Simulation summary

compound; symmetry; system; method; remark; result
Li2CoCl4; Cmmm; -; HSE06 hybrid DFT; -; calculated band gap Eg 3.89 eV
K2HfF6; C2/c; +2% biaxial (001) strain at constant perpendicular cell length; DFT (PBEsol); -; calculated min. direct gap 6.689 eV
Hf2GeTiO8; P-4m2; -; DFT (PBE); -; formation energy per atom -2.68 eV per atom
AuIn; P4/mmm; +3% uniaxial strain along [001]; DFT (PBE); doubtful; average Fermi velocity 11.07 10⁵ m/s
ordered Hf0.25Ti0.75O2; P-4m2; -; HSE06 hybrid DFT; -; calculated min. direct gap 3.616 eV
Ga3AsSb2; Imm2; -; r2SCAN meta-GGA; without LO-TO splitting; ω_max(Γ) 254 cm⁻¹
Se2MoO9; Cmmm; -; DFT (PBE); -; "volumetric mass density 4.059 g/cm3; average nearest-neighbor distance 1.841 Å; unit-cell edge length a 7.002 Å; cell parameter along the b axis 12.47 Å; unit-cell parameter c 3.730 Å; average distance from the Se site to its 6 nearest neighbors 1.850 Å"
YGa2; P6/mmm; -; DFT-LDA; without LO-TO splitting; ω_max(Γ) 285 cm⁻¹